DFT results

Compound & System & Theory & Remark & Result \\
\hline
hydroxyl-covered m-HfO2(-111) with terminal OH at 2.3/nm², bridging OH at 2.3/nm² and H2O at 2.3/nm² & surface Hf atom (bonded to 7 O; 2.6 Å below the surface's top heavy atom; one of 9 alike) & PBEsol ΔSCF on r²SCAN+rVV10 geometries & its lab check passed, but had no case like this; its calibration, in a metal, may not carry over; less sure for a transition metal in a compound & Hf 4f7/2 BE (vs. E_vac, one-point calibration to experiment) 20.68 eV \\
reaction NH3* + O* → NH2* + OH* on Ru(0001) precovered with 5.9 O per nm² & 1.02 nm² cell & rev-vdW-DF2 & not checked against measurements & reaction energy at infinite separation of the adsorbed species 0.86 eV \\
originally bare MgO(100) in which 0.7 O per nm² were replaced by 2 Br apiece & 1.41 nm² cell & r²SCAN+rVV10 & - & mean Bader charge of added Br bonded to 2 Mg -0.88 e; mean bonded Br-Mg interatomic distance, added Br attached to 2 Mg 2.772 Å \\
OH-terminated α-cristobalite SiO2(101) with 4.9 single Si-OH groups per nm² & band of the Si-O stretch of OH bonded to Si (the lower in wavenumber of 2 such; one mode per cell) at the reacting site after the step O-SiH2I* + H2O → O-SiH2(OH)* + HI (earlier: SiH2I2 binds at O-H and loses I as HI), 1.6 nm² cell & PBEsol & not checked against measurements; the product may have lower forms; rough, from few k-points & total in-plane IR intensity per cell (both components added) 34 km/mol \\